r2SCAN+rVV10//rev-vdW-DF2 predicts that RuOF₄* on O-precovered Ru(0001), 9.8 O nm⁻² (simulation cell of 1.02 nm² in the surface plane) (remark: the same calculation in rev-vdW-DF2 missed its lab check on clean surfaces; the layer rearranges into a higher form than its reference, and a lower one may exist) has an adsorption energy E_ads (negative = bound) of -2.63 eV and a change in adsorption energy relative to the clean surface (positive = weaker binding) of 2.78 eV.

HSE06 gives the Cuᵢ–Ga_Si center in α-quartz SiO₂ [P3₂21, No. 154] (charge +1, spin 1/2, about C1 symmetry, nucleus: Ga with 4 O at 1.74 to 1.91 Å, part of the defect, 2.8 Å from the atom with the most spin) (remark: the isotropic part lacks core polarization) an A_iso(⁶⁹Ga) of -11.8 MHz and an anisotropic part (A∥ − a_iso)/2 of the ⁶⁹Ga hyperfine interaction of 0.52 MHz.

rev-vdW-DF2 predicts that an ordered monolayer of the alkyne C14H26 (R-C≡CH → RCC* + ½ H2, R = dodecyl) on clean Pt(111) (remark: this kind of calculation missed its lab check) has a coverage Γ of lowest E per molecule (tested at 3.75, 4.28 and 5) of 3.75 molecules/nm².

PBE0-D3(BJ)/SMD//B3LYP-D4 with 12 explicit outer waters gives aqueous [SbOF₄(OH)]²⁻ + 2 H⁺ + 2 e⁻ → [SbF₄(OH)]²⁻ + H₂O (remark: the method's mean absolute error on like measurements is 0.19 V) a standard reduction potential E° versus the standard hydrogen electrode of 0.67 V.

rev-vdW-DF2 gives the band of the antisymmetric C-H stretch of CH3 bonded to N (the 3rd highest in wavenumber of 3 such; one mode per cell) at the reacting site after the step N-H* + Hf(NMe2)4 → N-Hf(NMe2)3* + HNMe2 on β-Si₃N₄(101̄0) with NH₂ and NH coverages of 4.5 and 4.5 nm⁻² (lateral cell size 1.3 nm²) (remark: the product may have lower forms) an average interatomic distance in the bonds that stretch of 1.117 angstrom.

r2SCAN+rVV10 predicts that an antiparallel bilayer of GaSe-type AlSe on HfSe2 in AbC AccA stacking (sites lettered from the bottom, anions in capitals, strained to a common lattice) (remark: not checked against measurements) has an interlayer distance between facing atomic planes of 3.251 angstrom, an electrostatic potential jump from the vacuum below to the vacuum above of 74.7 mV, an interlayer shear mode (SM) frequency for rigid layers of 14.2 cm-1, a layer-breathing phonon frequency with the layers treated as rigid of 28.5 cm-1 and a net electron gain of the top layer from the bottom layer of -1.76 ×10¹² cm⁻².

LAK on r2SCAN geometries gives an O atom (bonded to 2 Ga and 1 Zn; 3.93 Å from the defect) at interstitial H (charge -1; as a hydroxyl; nearest metals Zn at 2.4 Å, Ga at 2.4 Å, Ga at 2.4 Å, Zn at 2.5 Å and Ga at 2.6 Å) in amorphous Ga-Zn oxide (Ga:Zn = 2:1) (remark: such values missed their lab check; a learned potential made the glass; metals trap two of the electrons; includes a lasting rearrangement of the glass) a ¹⁷O C_Q of -4.94 MHz.

DLPNO-CCSD(T)/CBS//B3LYP-D4 plus ωB97M-V/SMD solvation gives the acid-hydrolytic breaking of the Si-H bond of Si(SiH₃)₂(OH)-H by H₃O⁺ in water, a cluster representing silicon (explicit solvation by 3 extra waters, 1 molar etchant, direct channel, not via an adduct) (remark: this method missed its lab check; probably too high, as the hydronium must stay beside the bond) a ΔG‡(25 °C, largest rise from reactants or any earlier minimum) of 125.0 kJ mol⁻¹ and a log10 k (Eyring, per bond, k in s⁻¹, 25 °C, 1 M etchant) of -9.1.

r2SCAN+rVV10 predicts that wurtzite ZnO with Cd on 25% of the cation sites ((0001) film at -1% biaxial strain, one quasi-random Zn36Cd12O48 cell, uniform polarization reversal through the layered hexagonal structure) (remark: this method missed its lab check; real films switch at far lower fields) has an Ec (intrinsic, max. path slope, forward) of 44.5 MV/cm and an intrinsic coercive field from the maximum slope of the switching path, backward of 42.0 MV/cm.

r2SCAN predicts that interstitial C in TiN [Fm-3m] (most stable site, C takes a site of N and pushes that atom out, C next to 1 N, host N displaced off the lattice sites, C taken from CH4 with release of H2) (remark: not checked against measurements) has a solution energy without ZPE correction of 6.96 eV and a ZPE-corrected solution energy of 6.42 eV.

r2SCAN+rVV10//rev-vdW-DF2 gives I abstraction from adsorbed SiI₂N(C(CH₃)(NCH₃))(CH₃), giving SiIN(C(CH₃)(NCH₃))(CH₃)* and I*, on Ni/Si-terminated NiSi(010) (axes b < a < c) (remark: the same calculation in rev-vdW-DF2 missed its lab check) a barrier height from the adsorbed reactant to the transition state of 0.05 eV.

rev-vdW-DF2 predicts that HCO/Ir(111) with 1.2 EtCp nm⁻² preadsorbed (simulation cell of 1.61 nm² in the surface plane) (remark: this method missed its lab check on clean surfaces) has a formation energy (gas-phase references: CH₄, H₂O, H₂) of 1.19 eV.

HISS gives an O vacancy near the interface of amorphous SiO2 on β-Ga2O3(010) (3.7 Å into the β-Ga2O3 from interface 1, at a site bonded to 3 Ga) (remark: one site in one model; the same calculation in HSE06 missed its lab check) a (+2/0) CTL referenced to the VBM of β-Ga₂O₃ of 3.86 eV.

HISS + one-dimensional multiphonon theory with HSE06 coupling gives the Hᵢ–Sn_Hf center in monoclinic HfO₂ [P2₁/c, No. 14] (total magnetic moment 0 μB for q = -1 and 1 μB for q = -2, metastable configuration at q = -2) (remark: one charge is never the lowest (negative U); the pair isn't bound at some charges; such values missed their lab check badly, and real capture can be far faster) an electron capture cross section by direct multiphonon emission at 300 K for the defect in charge state -1 of 9e-18 cm².

HSE06 on r2SCAN+rVV10 geometries gives wurtzite AlN with 4.17% Sr and 4.17% Ti on the cation sublattice (zero external stress, single Al₄₄Sr₂Ti₂N₄₈ SQS cell, concerted ferroelectric switching via layered hexagonal geometry) (remark: not checked against measurements) a polarization reversal barrier of 237.0 meV per formula unit.

r2SCAN gives GaAlAs2 (P-4m2) with C on 6.25% of the As sites (1.4×10²¹ cm⁻³) (ordered alloy, periodic array of neutral dopants, at the undoped r2SCAN lattice) (remark: the same calculation in HSE06 missed its lab check) a spin-orbit-induced change in the Drude effective mass of the dopant-free host with the same number of holes in rigid bands of 19 %.

HSE06 gives Cl on C's site next to vanadium (V, which isn't a vacancy) on Si's site in 4H-SiC [P63mc] (4H polytype, charge +3, spin 1/2, on the quasi-cubic site of C and the quasi-cubic site of Si, about Cs symmetry, nucleus: Cl with 3 Si at 2.30 to 2.31 Å and 1 V at 2.47 Å, part of the defect, 2.47 Å from the atom with the most spin) (remark: the isotropic part lacks core polarization; in a test radical the isotropic part was over 25% off the all-electron value) an a_iso(³⁵Cl) of -4.56 MHz and a ³⁵Cl dipolar hyperfine constant T (A∥ = a_iso + 2T) of -0.62 MHz.

HSE06 + a hydrogenic model with r2SCAN's band mass predicts that the Y_Zn defect in Zn₄SeS₃ [P4̄3m, No. 215] (alloy with ordered site occupancies) (remark: the host's gap may be too narrow; this method missed its lab check) has a (+1/0) thermodynamic transition level above the valence band edge of 3.00 eV and a donor ionization energy (+1/0) of 0.03 eV.

rev-vdW-DF2 predicts that SiH₃CH₃(ads) on Mo₃Si(110) with Si termination and a precoverage of 17.7 Si/nm² (simulation cell of 1.35 nm² in the surface plane) (remark: this method missed its lab check on clean surfaces; the search may have missed a lower arrangement of the layer) has an adsorption energy E_ads (negative = bound) of -0.43 eV.

optB88-vdW//rev-vdW-DF2 gives the reaction Rh(cod)(Cp)* → Rh(Cp)* + cod* on Rh(211) precovered with 7.3 CO per nm² (1.78 nm² cell, cod: 1,5-cyclooctadiene) (remark: the same calculation in rev-vdW-DF2 missed its lab check on clean surfaces' barriers; the barrier may be far too high, as the path may not begin at the reactant's lowest pose; DFT didn't follow the whole path; the clean surface's value is doubtful) an ETS(covered) − ETS(clean), both relative to the gas phase of 1.82 eV.

TASK gives interstitial Zn near the a-Al₂O₃/a-InGaZn₄O₇ interface (4.0 Å into the amorphous Al2O3 from interface 1, bonded to 5 O at charge +2) (remark: one site in one model; shallow levels aren't counted) a charge state stable throughout the band gap of amorphous InGaZn₄O₇ of 2 e.

LAK on r2SCAN geometries gives P-4m2 Si₃Ge with 3.8×10²⁰ B atoms/cm³ occupying 1.04% of the Si positions (ordered alloy, neutral dopant array, 4 Si nearest neighbours, unrelaxed cell (undoped r2SCAN lattice), site symmetry -42m, SOC off) (remark: not checked against measurements; another form is close in energy, and other methods may prefer it) a zone-folding-corrected Fermi velocity ratio vF(doped)/vF(undoped band) of 0.99, a spectral weight of the unfolded band at the Fermi surface of 99 %, a B band character at EF of 1.1 % and a site-projected band weight at the Fermi surface (replaced atom, before doping) of 0.7 %.

HISS predicts that the Mo_Al defect in wurtzite AlN [P6₃mc, No. 186] (N↑ − N↓ equivalent to 2 μB at q = +1 and 1 μB at q = 0) (remark: the spin is unsure; this method missed its lab check) has a (+1/0) thermodynamic transition level above the valence band edge of 4.18 eV and a donor ionization energy (+1/0) of 2.44 eV.

HSE06//r2SCAN+rVV10 predicts that a single Hf adatom on uncoated MgO(100) (remark: the same calculation in r2SCAN+rVV10 missed its lab check on barriers; assumes that the spin changes freely along the path) has a minimum activation energy for surface diffusion by hopping of 0.753 eV.

r2SCAN gives Ag interstitial in a-SiOCN with 11% H (in charge state 0, mean value across supercells) (remark: not checked against measurements; the glass is a bond-switching model) an activation barrier for moving 10 Å from the ground-state site of 1.05 eV.

PBE0-D3(BJ)//ωB97X-D3(BJ) gives the gas-phase ligand-exchange reaction Al(CH₃)₂Cl + GeH₄ → AlH(CH₃)Cl + GeH₃CH₃ (remark: not checked against measurements) an enthalpy change from reactants to products at 298 K of 21.3 kJ mol⁻¹.

PBE0-D3(BJ)/SMD//B3LYP-D4 gives aqueous-phase Si–F bond cleavage by H2O in a Si(SiH₃)₃–F cluster representing silicon after halogen etching (neat H₂O, associative path, 2 added explicit H₂O) (remark: this method missed its lab check; in ωB97M-V/SMD it lies below a neighboring minimum, so is no barrier from that side) a Gibbs energy ΔG of transition state 2 (transfer of hydrogen) relative to the infinitely separated reactants at 25 °C of 69.8 kJ mol⁻¹.

LAK with a full core hole on r2SCAN geometries gives an O atom (neighbours Zn at 2.09 Å (which has 4 O), In at 2.17 Å (6 O), In at 2.26 Å (6 O), In at 2.27 Å (6 O), Zn at 2.34 Å (4 O)) in amorphous In-Zn oxide (In:Zn = 1:3) (defect-free, quenched sample 7, rearranged to a lower form, 1 eV broadening, energy scale calibrated to ZnO's measured peak) (remark: not checked against measurements; a learned potential made the glass) a maximum cross-section σ_max of the 1st of 3 O K-edge absorption peaks of 1.04 Mb, a peak absorption cross section at the oxygen K edge (2nd peak out of 3) of 0.74 Mb and a σ_peak (O K-edge XAS, peak 3 of 3) of 0.75 Mb.

r2SCAN+rVV10//rev-vdW-DF2 predicts that SiCl₄ on Co/Si-terminated CoSi(100) + 3.2 Me-amd/nm² precoverage (1.56 nm² cell, Me-amd: N,N'-dimethylacetamidinate) (remark: the same calculation in rev-vdW-DF2 missed its lab check on clean surfaces; the layer has a lower arrangement that the search missed; the slab's lower magnetic state isn't used) has an adsorption energy E_ads (negative = bound) of -0.52 eV.

r2SCAN on HSE06 geometries predicts that the Ba_Zr defect in monoclinic ZrO₂ (spin-1/2 center with charge -1 and roughly C1 symmetry) (remark: this charge is never the stable one) has an integrated spin density summed over all Ba sites of 0.02 electrons, an integrated spin density summed over all O sites of 1.00 electrons and an integrated spin density summed over all Zr sites of -0.03 electrons.

r2SCAN with half a core hole gives an O atom (neighbours Zn at 1.92 Å (which has 4 O), Zn at 1.96 Å (4 O), In at 2.05 Å (5 O), In at 2.40 Å (6 O)) in amorphous indium zinc oxide with an atomic In:Zn ratio of 1:2 (defect-free, melt-quenched sample 7, broadened by 1 eV, energy scale aligned to the experimental peak of ZnO) (remark: not checked against measurements; a learned potential made the glass) a maximum cross-section σ_max of the 1st of 3 O K-edge absorption peaks of 0.94 Mb, a peak absorption cross section at the oxygen K edge (2nd peak out of 3) of 0.87 Mb and a σ_peak (O K-edge XAS, peak 3 of 3) of 0.64 Mb.

r2SCAN predicts that an In atom (bonded to 6 O at 2.07 to 2.49 Å) in amorphous indium gallium oxide with an atomic In:Ga ratio of 2:1 (quenched structure 4, no defects) (remark: such values missed their lab check, which had only other elements; a learned potential made the glass) has a ¹¹⁵In quadrupole coupling C_Q (eQV_zz/h) of -225 MHz and a quadrupole asymmetry parameter η of 0.04.